{"compound": "MgIn7V7O28(SO4)", "space_group": "P1", "method": "r2SCANh", "formation energy per atom [eV per atom]": -2.25}